Relaxed structures from a DFT study of these cases:
- HfCl4 adsorbed on a full inhibitor layer of ethanol (bound by EtOH + OH* → C2H5O* + H2O; 3.4 per nm²) on amorphous MoO3 with 4.1 OH per nm² (a model of molybdenum's native oxide)
- the reaction O-H* + HfCl4 → O-HfCl3* + HCl at a full inhibitor layer of ethanol (bound by EtOH + OH* → C2H5O* + H2O; 3.4 per nm²) on amorphous MoO3 with 4.1 OH per nm² (a model of molybdenum's native oxide)
- the reaction [C2H5O]* + HfCl4 → Cl* + [C2H5O]HfCl3 at a full inhibitor layer of ethanol (bound by EtOH + OH* → C2H5O* + H2O; 3.4 per nm²) on amorphous MoO3 with 4.1 OH per nm² (a model of molybdenum's native oxide)
- HfCl4 adsorbed on a full inhibitor layer of ethanol (bound by EtOH + OH* → C2H5O* + H2O; 3.4 per nm²), less one molecule per cell, on amorphous MoO3 with 4.1 OH per nm² (a model of molybdenum's native oxide)
- the reaction O-H* + HfCl4 → O-HfCl3* + HCl at a full inhibitor layer of ethanol (bound by EtOH + OH* → C2H5O* + H2O; 3.4 per nm²), less one molecule per cell, on amorphous MoO3 with 4.1 OH per nm² (a model of molybdenum's native oxide)
- the reaction [C2H5O]* + HfCl4 → Cl* + [C2H5O]HfCl3 at a full inhibitor layer of ethanol (bound by EtOH + OH* → C2H5O* + H2O; 3.4 per nm²), less one molecule per cell, on amorphous MoO3 with 4.1 OH per nm² (a model of molybdenum's native oxide)

They can include metastable forms and reference structures, such as a clean host or a free molecule. Learned potentials proposed many of the starting structures, and made any amorphous part.

A slab (C10Cl4H26HfMo24O75), relaxed in r2SCAN+rVV10 with the first 43 atoms held:
140
Lattice="13 0 0 -6.5 11.2583 0 0 0 30" pbc="T T F"
O -2.151 4.494 6
O -0.95 9.185 7.229
O 8.567 1.091 7.396
Mo -2.117 4.834 7.626
O -1.539 6.527 7.747
O 6.435 5.624 7.984
O 9.152 5.327 8.115
O -0.499 4.087 8.322
O 10.257 3.019 8.43
O 5.813 8.746 8.506
O 2.169 2.164 8.592
O 3.189 4.625 8.637
Mo -1.074 8.255 8.609
O 0.763 7.199 8.722
Mo 8.963 1.84 8.828
O 2.924 8.847 8.979
O 7.749 3.328 9.081
Mo 7.602 5.463 9.164
O -2.623 8.65 9.317
O 4.824 2.537 9.488
Mo 2.947 3.269 9.6
O 0.022 9.267 9.84
O 9.829 0.616 9.915
O -0.38 1.605 9.937
O 7.693 7.056 9.885
Mo 1.635 8.255 9.87
Mo -0.291 3.282 9.985
O -5.095 9.765 10.029
O 7.378 1.193 10.089
Mo 6.277 8.704 10.109
O -2.503 11.09 10.23
Mo 6.331 2.698 10.397
O 1.331 3.843 10.587
O 6.424 4.612 10.554
O -1.199 6.78 10.633
O 5.244 7.024 10.683
O 5.21 9.742 10.908
Mo -3.538 9.984 10.949
O 9.081 5.018 10.977
O -1.529 3.874 11.064
O 2.178 7.141 11.236
O 3.85 4.557 11.278
O 2.118 9.838 11.312
O 3.013 2.057 11.45
Mo 9.033 0.243 11.625
O 9.085 2.462 11.747
Mo 4.895 5.774 11.892
O -2.725 8.574 11.967
O 5.973 2.453 12.056
Mo 9.685 4.065 12.29
Mo -1.502 7.225 12.263
O -4.085 10.898 12.351
O 6.975 8.31 12.472
O 10.314 0.182 12.695
O 0.15 7.779 12.731
O 7.527 0.474 12.835
O -2.078 5.69 12.922
O 6.153 5.127 13.041
Mo 2.76 1.706 13.136
O 0.836 2.011 13.077
O 3.93 6.674 13.097
Mo 1.984 7.201 13.237
O 4.565 0.786 13.531
O 11.086 3.037 13.547
O 8.629 4.443 13.64
Mo 6.295 1.197 13.942
O 3.295 3.119 13.869
O 1.496 5.846 14.118
Mo 6.978 8.385 14.205
Mo -0.54 2.217 14.294
O 2.284 8.499 14.272
O -1.864 7.901 14.385
O 6.753 2.835 14.552
H -2.261 10.607 14.634
O -4.588 9.169 14.748
Mo 6.793 4.764 14.848
O 2.225 0.745 14.923
O 7.047 6.699 14.865
O 5.585 9.297 14.89
O 11.959 0.646 14.996
O 6.511 0.293 15.344
O 0 3.175 15.569
O 5.301 4.689 15.59
O -2.384 10.306 15.553
H -1.392 5.469 15.806
H 1.379 9.895 16.002
Mo -2.055 8.327 16.055
O 3.301 10.541 16.153
O 7.857 4.712 16.37
Mo 5.082 10.515 16.431
Mo -4.171 10.949 16.368
H -2.713 4.713 16.713
C -1.968 5.512 16.736
O -2.742 6.746 16.749
O -0.505 8.403 16.699
O -5.89 10.575 16.722
C 2.136 9.968 16.775
Cl 3.529 6.431 17.092
H 2.42 8.959 17.088
O -3.457 9.227 17.276
H 5.429 1.812 17.382
O 4.995 9.111 17.51
H 7.963 0.587 17.599
O 2.781 0.737 17.607
O 11.567 0.582 17.694
H 0.029 1.987 17.927
H -0.509 4.491 17.893
C -1.075 5.422 17.947
O 6.608 6.654 17.858
C 1.698 10.833 17.93
H -0.352 6.238 17.971
H 4.521 3.156 18.102
C 5.369 2.481 18.249
O 6.582 3.236 18.248
Mo 7.185 4.984 18.164
H 0.794 10.383 18.347
C -0.532 1.284 18.551
H -4.202 7.826 18.58
C -3.791 8.835 18.634
H 2.455 10.869 18.714
Hf 4.878 7.488 18.781
H -1.666 5.428 18.864
H 0.164 0.551 18.968
H -4.582 9.504 18.968
O 8.58 5.07 19.087
H 10.953 2.678 19.193
H -1.804 8.209 19.209
H 4.342 1.112 19.514
C 5.261 1.698 19.537
C -2.578 8.911 19.524
H -2.159 9.918 19.53
C 11.675 1.985 19.627
H 6.111 1.024 19.651
Cl 5.432 5.264 19.974
Cl 2.949 7.93 20.087
H 11.146 1.261 20.247
H -0.643 2.553 20.262
Cl 6.266 8.767 20.283
H 5.227 2.37 20.393
H -2.871 8.653 20.544

A slab (C10Cl4H26HfMo24O75), relaxed in r2SCAN+rVV10 with the first 43 atoms held:
140
Lattice="13 0 0 -6.5 11.2583 0 0 0 30" pbc="T T F"
O -2.151 4.494 6
O -0.95 9.185 7.229
O 8.567 1.091 7.396
Mo -2.117 4.834 7.626
O -1.539 6.527 7.747
O 6.435 5.624 7.984
O 9.152 5.327 8.115
O -0.499 4.087 8.322
O 10.257 3.019 8.43
O 5.813 8.746 8.506
O 2.169 2.164 8.592
O 3.189 4.625 8.637
Mo -1.074 8.255 8.609
O 0.763 7.199 8.722
Mo 8.963 1.84 8.828
O 2.924 8.847 8.979
O 7.749 3.328 9.081
Mo 7.602 5.463 9.164
O -2.623 8.65 9.317
O 4.824 2.537 9.488
Mo 2.947 3.269 9.6
O 0.022 9.267 9.84
O 9.829 0.616 9.915
O -0.38 1.605 9.937
O 7.693 7.056 9.885
Mo 1.635 8.255 9.87
Mo -0.291 3.282 9.985
O -5.095 9.765 10.029
O 7.378 1.193 10.089
Mo 6.277 8.704 10.109
O -2.503 11.09 10.23
Mo 6.331 2.698 10.397
O 1.331 3.843 10.587
O 6.424 4.612 10.554
O -1.199 6.78 10.633
O 5.244 7.024 10.683
O 5.21 9.742 10.908
Mo -3.538 9.984 10.949
O 9.081 5.018 10.977
O -1.529 3.874 11.064
O 2.178 7.141 11.236
O 3.85 4.557 11.278
O 2.118 9.838 11.312
O 3.007 2.057 11.44
Mo 9.038 0.242 11.628
O 9.077 2.455 11.724
Mo 4.886 5.78 11.889
O -2.736 8.565 11.97
O 5.976 2.47 12.061
Mo 9.689 4.049 12.282
Mo -1.509 7.218 12.264
O -4.086 10.899 12.347
O 6.944 8.298 12.487
O 10.32 0.177 12.694
O 0.145 7.789 12.728
O 7.536 0.486 12.839
O -2.076 5.68 12.916
Mo 2.748 1.711 13.13
O 0.846 2 13.104
O 6.148 5.135 13.065
O 3.925 6.673 13.089
Mo 1.968 7.223 13.238
O 4.579 0.766 13.491
O 11.063 2.997 13.533
O 8.627 4.419 13.628
Mo 6.282 1.206 13.924
O 3.328 3.111 13.857
O 1.504 5.874 14.14
Mo 7.011 8.38 14.219
Mo -0.559 2.195 14.317
O 2.295 8.525 14.259
O -1.859 7.867 14.386
O 6.708 2.864 14.559
H -2.23 10.558 14.606
O -4.559 9.195 14.707
Mo 6.796 4.771 14.823
O 2.295 0.756 14.929
O 7.146 6.685 14.881
O 5.636 9.264 14.963
O 11.989 0.647 15.05
O 6.495 0.318 15.333
O -2.336 10.275 15.532
O -0.033 3.194 15.568
O 5.354 4.775 15.663
H -1.226 5.512 15.863
H 1.437 9.969 15.958
Mo -2.002 8.304 16.059
O 3.386 10.463 16.228
O 7.977 4.661 16.332
Mo -4.094 10.954 16.366
Mo 5.153 10.432 16.558
O -0.44 8.409 16.664
O -5.806 10.601 16.736
H -2.513 4.691 16.757
C -1.81 5.527 16.788
O -2.648 6.723 16.796
C 2.121 10.077 16.793
Cl 3.471 6.604 17.217
H 8.074 0.845 17.293
H 2.27 9.102 17.261
O -3.429 9.191 17.25
O 2.898 0.724 17.606
H 5.276 2.145 17.625
O 5.161 9.073 17.638
H 0.244 1.805 17.712
O 11.625 0.555 17.756
C 1.673 11.131 17.777
H -0.289 4.597 17.941
C -0.923 5.483 18.005
H -0.258 6.348 18.043
Mo 7.4 4.957 18.085
O 6.454 6.421 18.16
H 0.693 10.833 18.155
C -0.542 1.506 18.412
H 4.464 3.555 18.355
C 5.228 2.79 18.507
H -1.177 2.376 18.605
O 6.518 3.451 18.581
H -4.032 7.751 18.588
C -3.778 8.811 18.61
H 2.36 11.204 18.62
H -1.518 5.439 18.918
H -4.677 9.369 18.87
O 8.761 5.104 19.062
Hf 4.713 7.465 19.1
H -1.755 8.501 19.296
H 0.667 0.079 19.477
C -2.636 9.095 19.55
H -2.368 10.153 19.53
C 0.024 0.932 19.688
H 4.051 1.502 19.71
C 5.016 2.004 19.773
H 5.797 1.253 19.9
Cl 2.921 8.712 19.995
H 0.616 1.702 20.188
H 12.23 0.606 20.36
Cl 6.386 8.555 20.441
Cl 4.507 5.539 20.469
H 5.012 2.667 20.637
H -2.939 8.835 20.565

A slab (C10H26Mo24O75), relaxed in r2SCAN+rVV10 with the first 43 atoms held:
135
Lattice="13 0 0 -6.5 11.2583 0 0 0 27.5" pbc="T T F"
O -2.151 4.494 6
O -0.95 9.185 7.229
O 8.567 1.091 7.396
Mo -2.117 4.834 7.626
O -1.539 6.527 7.747
O 6.435 5.624 7.984
O 9.152 5.327 8.115
O -0.499 4.087 8.322
O 10.257 3.019 8.43
O 5.813 8.746 8.506
O 2.169 2.164 8.592
O 3.189 4.625 8.637
Mo -1.074 8.255 8.609
O 0.763 7.199 8.722
Mo 8.963 1.84 8.828
O 2.924 8.847 8.979
O 7.749 3.328 9.081
Mo 7.602 5.463 9.164
O -2.623 8.65 9.317
O 4.824 2.537 9.488
Mo 2.947 3.269 9.6
O 0.022 9.267 9.84
O 9.829 0.616 9.915
O -0.38 1.605 9.937
O 7.693 7.056 9.885
Mo 1.635 8.255 9.87
Mo -0.291 3.282 9.985
O -5.095 9.765 10.029
O 7.378 1.193 10.089
Mo 6.277 8.704 10.109
O -2.503 11.09 10.23
Mo 6.331 2.698 10.397
O 1.331 3.843 10.587
O 6.424 4.612 10.554
O -1.199 6.78 10.633
O 5.244 7.024 10.683
O 5.21 9.742 10.907
Mo -3.538 9.984 10.949
O 9.081 5.018 10.977
O -1.529 3.874 11.064
O 2.178 7.141 11.236
O 3.85 4.557 11.278
O 2.118 9.838 11.312
O 3.029 2.059 11.458
Mo 9.028 0.247 11.627
O 9.086 2.453 11.702
Mo 4.897 5.773 11.887
O -2.732 8.572 11.978
O 5.975 2.459 12.059
Mo 9.683 4.042 12.281
Mo -1.507 7.226 12.26
O -4.078 10.908 12.346
O 7.004 8.276 12.419
O 10.32 0.182 12.678
O 0.151 7.774 12.731
O 7.548 0.527 12.862
O -2.1 5.71 12.931
Mo 2.765 1.706 13.144
O 0.872 2.013 13.116
O 6.15 5.157 13.076
O 3.925 6.665 13.086
Mo 1.974 7.201 13.227
O 11.076 3.026 13.528
O 4.594 0.741 13.561
O 8.609 4.394 13.615
O 3.358 3.1 13.875
Mo 6.291 1.23 13.965
O 1.512 5.851 14.133
Mo 7.057 8.384 14.15
O 2.308 8.502 14.247
Mo -0.567 2.173 14.3
O -1.816 7.925 14.411
O 6.564 2.919 14.592
O -4.548 9.267 14.631
O 7.285 6.701 14.848
O 5.625 9.195 14.842
H -2.154 10.612 14.794
O 11.945 0.599 14.917
Mo 6.802 4.827 14.86
O 2.3 0.769 14.966
O 6.566 0.353 15.375
O -0.065 3.086 15.629
O 5.373 4.986 15.712
H -1.207 5.544 15.724
O -2.335 10.279 15.694
H 1.355 9.757 16.032
Mo -2.07 8.268 16.087
O 3.266 10.454 16.11
O 8.007 4.546 16.282
Mo 5.052 10.373 16.45
Mo -4.173 10.922 16.368
H -2.517 4.61 16.453
C -1.848 5.457 16.607
O -5.889 10.553 16.646
O -2.724 6.626 16.675
O -0.551 8.336 16.809
C 2.154 9.814 16.763
H 2.473 8.802 17.028
O -3.617 9.063 17.216
H 4.855 2.795 17.336
O 5.05 9.032 17.464
H 7.984 0.382 17.691
O 11.555 0.507 17.666
O 2.749 0.632 17.683
H -0.395 4.444 17.77
H 8.249 7.426 17.752
H 5.302 1.176 17.908
C -1.036 5.321 17.87
H 0.105 1.799 17.97
H -0.393 6.189 18.019
C 1.75 10.622 17.973
C 5.338 2.24 18.147
Mo 7.676 4.165 18.107
O 6.742 2.578 18.167
C -4.414 8.36 18.206
H 7.709 8.977 18.404
H 0.873 10.148 18.418
C -0.508 1.107 18.555
H -1.686 5.188 18.734
H 2.549 10.655 18.716
O 6.8 5.431 18.81
O 9.143 3.987 18.937
H 0.145 0.324 18.953
H 11.075 2.579 19.249
H -2.735 7.5 19.245
H 3.654 2.256 19.448
C 4.705 2.544 19.482
C -3.612 8.114 19.457
C 11.745 1.823 19.656
H 4.768 3.61 19.706
H -3.288 9.056 19.903
H 11.159 1.119 20.247
H -4.232 7.58 20.179
H 5.198 1.983 20.276
H -0.537 2.315 20.316

A slab (C10H26Mo24O75), relaxed in r2SCAN+rVV10 with the first 43 atoms held:
135
Lattice="13 0 0 -6.5 11.2583 0 0 0 27.5" pbc="T T F"
O -2.151 4.494 6
O -0.95 9.185 7.229
O 8.567 1.091 7.396
Mo -2.117 4.834 7.626
O -1.539 6.527 7.747
O 6.435 5.624 7.984
O 9.152 5.327 8.115
O -0.499 4.087 8.322
O 10.257 3.019 8.43
O 5.813 8.746 8.506
O 2.169 2.164 8.592
O 3.189 4.625 8.637
Mo -1.074 8.255 8.609
O 0.763 7.199 8.722
Mo 8.963 1.84 8.828
O 2.924 8.847 8.979
O 7.749 3.328 9.081
Mo 7.602 5.463 9.164
O -2.623 8.65 9.317
O 4.824 2.537 9.488
Mo 2.947 3.269 9.6
O 0.022 9.267 9.84
O 9.829 0.616 9.915
O -0.38 1.605 9.937
O 7.693 7.056 9.885
Mo 1.635 8.255 9.87
Mo -0.291 3.282 9.985
O -5.095 9.765 10.029
O 7.378 1.193 10.089
Mo 6.277 8.704 10.109
O -2.503 11.09 10.23
Mo 6.331 2.698 10.397
O 1.331 3.843 10.587
O 6.424 4.612 10.554
O -1.199 6.78 10.633
O 5.244 7.024 10.683
O 5.21 9.742 10.907
Mo -3.538 9.984 10.949
O 9.081 5.018 10.977
O -1.529 3.874 11.064
O 2.178 7.141 11.236
O 3.85 4.557 11.278
O 2.118 9.838 11.312
O 3.003 2.063 11.455
Mo 9.028 0.249 11.628
O 9.096 2.449 11.685
Mo 4.892 5.775 11.887
O -2.734 8.563 11.978
O 5.998 2.478 12.062
Mo 9.684 4.037 12.277
Mo -1.515 7.215 12.263
O -4.092 10.906 12.338
O 7.073 8.276 12.415
O 10.326 0.179 12.671
O 0.148 7.764 12.73
O 7.565 0.546 12.896
O -2.107 5.687 12.919
Mo 2.754 1.709 13.144
O 6.169 5.169 13.053
O 3.916 6.656 13.09
O 0.857 1.96 13.165
Mo 1.954 7.161 13.231
O 4.607 0.799 13.437
O 11.063 3 13.536
O 8.607 4.364 13.622
Mo 6.251 1.244 13.935
O 3.315 3.118 13.871
O 1.487 5.766 14.063
Mo 7.178 8.363 14.143
Mo -0.595 2.135 14.327
O 2.263 8.408 14.328
O -1.816 7.85 14.408
O 6.484 2.925 14.582
O -4.428 9.253 14.616
Mo 6.801 4.842 14.844
O 7.418 6.664 14.823
O 11.927 0.557 14.941
O 5.744 9.149 14.854
O 2.449 0.746 14.978
O 6.414 0.334 15.377
O 5.343 5.117 15.615
O -0.095 3.043 15.66
H -1.382 10.717 15.724
H -1.243 5.506 15.827
O -2.196 10.175 15.885
H 10.257 4.597 16.015
Mo -2.096 8.158 16.088
H 1.437 9.75 16.068
O 3.372 10.338 16.19
O 7.888 4.422 16.322
Mo -4.055 10.901 16.38
C -2.098 5.341 16.489
Mo 5.161 10.3 16.479
O -2.903 6.548 16.588
O -5.795 10.611 16.613
O -0.596 8.065 16.846
C 2.15 9.983 16.856
H 4.004 3.396 17.18
O -3.67 8.97 17.205
H 2.669 7.942 17.286
H 1.831 10.903 17.359
O 5.304 8.974 17.507
H 8.122 7.34 17.616
O 11.605 0.424 17.707
O 2.864 0.615 17.69
H -1.081 3.999 17.79
C 2.323 8.834 17.811
C -1.65 4.926 17.867
O 5.826 2.947 17.953
Mo 7.538 3.617 18.003
C -4.547 8.256 18.109
H 0.117 1.695 18.2
C 4.477 3.406 18.165
H 4.892 5.528 18.163
H 1.348 8.612 18.245
O 8.623 2.343 18.272
H -1.004 5.689 18.306
H 7.585 8.891 18.278
H -2.504 4.768 18.528
H 3.022 9.069 18.614
C -0.507 0.941 18.689
H 3.993 2.645 18.78
C 4.421 4.774 18.797
H 3.376 5.06 18.93
H 0.147 0.133 19.037
O 7.746 4.786 19.212
H -2.954 7.32 19.216
C -3.823 7.955 19.398
H 10.998 2.289 19.451
C 11.685 1.531 19.823
H 4.907 4.78 19.774
H -3.495 8.876 19.882
H 8.508 7.417 20.072
H 11.102 0.757 20.323
H -0.641 1.986 20.551

A slab (C10H26Mo24O75), relaxed in r2SCAN+rVV10 with the first 43 atoms held:
135
Lattice="13 0 0 -6.5 11.2583 0 0 0 27.5" pbc="T T F"
O -2.151 4.494 6
O -0.95 9.185 7.229
O 8.567 1.091 7.396
Mo -2.117 4.834 7.626
O -1.539 6.527 7.747
O 6.435 5.624 7.984
O 9.152 5.327 8.115
O -0.499 4.087 8.322
O 10.257 3.019 8.43
O 5.813 8.746 8.506
O 2.169 2.164 8.592
O 3.189 4.625 8.637
Mo -1.074 8.255 8.609
O 0.763 7.199 8.722
Mo 8.963 1.84 8.828
O 2.924 8.847 8.979
O 7.749 3.328 9.081
Mo 7.602 5.463 9.164
O -2.623 8.65 9.317
O 4.824 2.537 9.488
Mo 2.947 3.269 9.6
O 0.022 9.267 9.84
O 9.829 0.616 9.915
O -0.38 1.605 9.937
O 7.693 7.056 9.885
Mo 1.635 8.255 9.87
Mo -0.291 3.282 9.985
O -5.095 9.765 10.029
O 7.378 1.193 10.089
Mo 6.277 8.704 10.109
O -2.503 11.09 10.23
Mo 6.331 2.698 10.397
O 1.331 3.843 10.587
O 6.424 4.612 10.554
O -1.199 6.78 10.633
O 5.244 7.024 10.683
O 5.21 9.742 10.907
Mo -3.538 9.984 10.949
O 9.081 5.018 10.977
O -1.529 3.874 11.064
O 2.178 7.141 11.236
O 3.85 4.557 11.278
O 2.118 9.838 11.312
O 3.001 2.063 11.455
Mo 9.028 0.249 11.628
O 9.094 2.448 11.682
Mo 4.893 5.774 11.886
O -2.732 8.565 11.977
O 5.997 2.479 12.062
Mo 9.683 4.037 12.276
Mo -1.515 7.215 12.263
O -4.093 10.905 12.338
O 7.088 8.271 12.404
O 10.325 0.179 12.674
O 0.149 7.757 12.732
O 7.567 0.548 12.898
O -2.11 5.688 12.92
Mo 2.752 1.706 13.144
O 6.169 5.168 13.054
O 3.915 6.651 13.091
O 0.851 1.952 13.157
Mo 1.947 7.128 13.231
O 4.603 0.801 13.435
O 11.064 3 13.536
O 8.606 4.358 13.621
Mo 6.249 1.246 13.934
O 3.309 3.117 13.872
O 1.473 5.708 14.013
Mo 7.186 8.359 14.133
Mo -0.589 2.146 14.327
O -1.816 7.854 14.407
O 2.239 8.342 14.371
O 6.483 2.926 14.581
O -4.426 9.254 14.615
Mo 6.805 4.844 14.846
O 7.426 6.661 14.821
O 5.747 9.14 14.832
O 11.927 0.577 14.974
O 2.443 0.745 14.977
O 6.406 0.338 15.377
O -0.077 3.075 15.638
O 5.349 5.122 15.619
H -1.389 10.721 15.728
H -1.243 5.517 15.808
O -2.202 10.177 15.891
H 10.259 4.604 15.986
H 1.416 9.783 16.049
Mo -2.098 8.161 16.087
O 3.362 10.338 16.128
O 7.89 4.415 16.322
Mo -4.066 10.899 16.38
C -2.098 5.344 16.468
Mo 5.145 10.302 16.455
O -2.905 6.549 16.58
O -5.802 10.602 16.616
O -0.599 8.068 16.848
C 2.14 10.034 16.82
H 4.008 3.379 17.19
O -3.676 8.966 17.205
H 2.625 8.001 17.328
H 1.846 10.979 17.29
O 5.283 8.986 17.495
H 8.111 7.332 17.585
O 11.569 0.373 17.746
O 2.851 0.611 17.693
H -1.07 3.993 17.749
C -1.647 4.914 17.841
C 2.297 8.919 17.819
O 5.839 2.899 17.925
Mo 7.559 3.547 17.975
C -4.561 8.242 18.092
O 8.63 2.25 18.18
C 4.499 3.372 18.167
H 4.94 5.488 18.181
H -1.007 5.677 18.29
H 1.319 8.73 18.263
H 7.569 8.876 18.26
H -2.5 4.741 18.499
H 3.001 9.173 18.611
H 0.281 0.898 18.724
H 4.017 2.61 18.782
C 4.471 4.733 18.816
C 12.294 0.489 18.963
H 3.433 5.031 18.971
O 7.798 4.666 19.226
H -2.982 7.293 19.205
C -3.852 7.925 19.385
H 5.933 10.738 19.373
H 11.391 2.371 19.492
H 4.975 4.722 19.783
C 11.533 1.378 19.918
H -3.53 8.84 19.884
H 8.472 7.378 20.045
H 10.55 0.96 20.135
H 12.092 1.472 20.851

A slab (C10H26Mo24O75), relaxed in r2SCAN+rVV10 with the first 43 atoms held:
135
Lattice="13 0 0 -6.5 11.2583 0 0 0 27.5" pbc="T T F"
O -2.151 4.494 6
O -0.95 9.185 7.229
O 8.567 1.091 7.396
Mo -2.117 4.834 7.626
O -1.539 6.527 7.747
O 6.435 5.624 7.984
O 9.152 5.327 8.115
O -0.499 4.087 8.322
O 10.257 3.019 8.43
O 5.813 8.746 8.506
O 2.169 2.164 8.592
O 3.189 4.625 8.637
Mo -1.074 8.255 8.609
O 0.763 7.199 8.722
Mo 8.963 1.84 8.828
O 2.924 8.847 8.979
O 7.749 3.328 9.081
Mo 7.602 5.463 9.164
O -2.623 8.65 9.317
O 4.824 2.537 9.488
Mo 2.947 3.269 9.6
O 0.022 9.267 9.84
O 9.829 0.616 9.915
O -0.38 1.605 9.937
O 7.693 7.056 9.885
Mo 1.635 8.255 9.87
Mo -0.291 3.282 9.985
O -5.095 9.765 10.029
O 7.378 1.193 10.089
Mo 6.277 8.704 10.109
O -2.503 11.09 10.23
Mo 6.331 2.698 10.397
O 1.331 3.843 10.587
O 6.424 4.612 10.554
O -1.199 6.78 10.633
O 5.244 7.024 10.683
O 5.21 9.742 10.907
Mo -3.538 9.984 10.949
O 9.081 5.018 10.977
O -1.529 3.874 11.064
O 2.178 7.141 11.236
O 3.85 4.557 11.278
O 2.118 9.838 11.312
O 3.01 2.059 11.473
Mo 9.029 0.248 11.631
O 9.082 2.455 11.688
Mo 4.9 5.77 11.883
O -2.734 8.567 11.978
O 5.974 2.471 12.061
Mo 9.681 4.037 12.281
Mo -1.506 7.224 12.259
O 7.016 8.284 12.421
O -4.073 10.9 12.351
O 10.32 0.187 12.685
O 0.156 7.775 12.723
O 7.545 0.549 12.845
O -2.098 5.71 12.936
O 6.167 5.149 13.064
O 3.933 6.663 13.083
Mo 2.744 1.71 13.159
O 0.843 1.945 13.154
Mo 1.988 7.247 13.221
O 11.068 2.993 13.503
O 4.585 0.779 13.576
O 8.618 4.384 13.625
O 3.295 3.123 13.884
Mo 6.294 1.243 13.966
Mo 7.086 8.399 14.149
O 1.542 5.953 14.215
O 2.345 8.604 14.154
Mo -0.6 2.154 14.333
O -1.785 7.939 14.403
O 6.557 2.924 14.627
O -4.526 9.293 14.62
O 7.332 6.706 14.842
O 5.655 9.204 14.844
H -2.139 10.611 14.799
Mo 6.779 4.867 14.857
O 11.953 0.604 15.048
O 2.322 0.782 15.017
O 6.581 0.31 15.334
O -0.06 3.153 15.582
O 5.319 5.08 15.631
O -2.312 10.273 15.698
H -1.026 5.679 15.772
Mo -2.035 8.267 16.081
H 1.367 9.68 16.119
O 3.302 10.289 16.171
O 9.703 2.205 16.301
O 7.918 4.537 16.331
H -2.34 4.638 16.279
Mo -4.143 10.915 16.397
Mo 5.088 10.294 16.517
C -1.743 5.504 16.58
O -2.679 6.617 16.664
O -5.853 10.54 16.685
O -0.522 8.329 16.818
H 2.517 8.491 16.761
C 2.227 9.545 16.767
H 4.685 2.853 17.024
Mo 8.558 3.028 17.248
O -3.598 9.025 17.195
O 5.136 8.891 17.446
H 0.041 1.72 17.554
O 7.135 1.923 17.575
O 2.808 0.576 17.74
O 11.547 0.342 17.808
H -0.338 4.479 17.796
C -1.045 5.303 17.9
H 8.507 7.347 17.975
H 5.552 0.777 18.109
C 4.968 2.859 18.078
H 1.713 11.11 18.15
H -0.481 6.197 18.172
C 1.959 10.049 18.166
C -0.701 1.437 18.305
H 5.384 3.839 18.323
C -4.29 8.373 18.287
C 5.958 1.757 18.373
H 11.596 2.268 18.418
H 7.76 8.895 18.415
H 1.102 9.501 18.562
H 4.063 2.702 18.664
O 9.292 3.507 18.702
H -1.762 5.066 18.686
H 2.815 9.887 18.822
H 6.258 1.749 19.425
H -2.503 7.888 19.383
H 0.656 0.253 19.483
C -3.444 8.42 19.535
C -0.052 1.072 19.62
H -3.227 9.451 19.817
H 0.496 1.935 20.003
H 12.198 0.78 20.355
H -3.976 7.939 20.358
